According to HSE06, CaOF (space group C2/m, monoclinic) (biaxial ε∥ = +1.2%, (001) plane) has a d_max from Ca to its first coordination shell of 2.451 angstrom and an ε⊥ (normal to the (001) plane) of -1.155 %.
At the r2SCAN level, Pb2CaTe3 (space group Immm, orthorhombic) ([010] axis strained uniaxially by -1%) shows a d_max from Ca to its first coordination shell of 3.216 angstrom and a ⟨ε⊥⟩ of 0.082 %.
According to r2SCAN, SnCa2Ba (space group Cmcm, orthorhombic) (biaxial ε∥ = +0.8%, (001) plane) has a d_max from Ca to its first coordination shell of 3.279 angstrom and an ε⊥ (normal to the (001) plane) of -1.071 %.
At the r2SCAN level, CdCa2PSb (space group Cmc2_1, orthorhombic) ([100] axis strained uniaxially by +0.5%) shows a d_max from Ca to its first coordination shell of 3.622 angstrom and a ⟨ε⊥⟩ of -0.158 %.
According to r2SCAN, InPt2Ca2 (space group C2/c, monoclinic) (biaxial ε∥ = +1.5%, (100) plane) has a d_max from Ca to its first coordination shell of 3.762 angstrom and an ε⊥ (normal to the (100) plane) of -1.485 %.
At the r2SCAN level, Sn2PdCa (space group Cmcm, orthorhombic) (at 6 GPa) shows a d_max from Ca to its first coordination shell of 3.499 angstrom and a dilatation ΔV/V of -7.404 %.